DFT results

Q: What does GGA-PBEsol give for Co4Rh in I4/m (at 4 GPa)?
A: The cell volume per atom is 11.0 Å³/atom.

Task: estimate the r²SCAN result for Ag3POS3 in Cm.
Answer: enthalpy of formation -0.52 eV atom⁻¹

Q: What does GGA-PBEsol give for Hf2TiO in Cc (keeping the Hf2ZrO lattice)?
A: The incompressibility is 111 GPa.

Task: estimate the AM05 result for La3SnN2 in I4/mmm (P = 1 GPa).
Answer: cell volume per atom 24.0 Å³/atom

Task: estimate the optPBE-vdW result for C14H16Cl2N2O6 in P-1 (at 0.5 GPa).
Answer: computed minimum direct band gap 1.466 eV

Q: What does SevenNet-l3i5 (machine-learned potential) give for TiCo3Ni5 in Imm2?
A: The cell volume per atom is 11.2 Å³/atom.

Task: estimate the r²SCAN result for ordered PbS0.25Se0.75 in C2/m.
Answer: cell volume per atom 28.8 Å³/atom

Q: What does EAM (force field) give for Au3Ag4 in Immm (+0.75% uniaxial strain along [100])?
A: The cell volume per atom is 16.8 Å³/atom.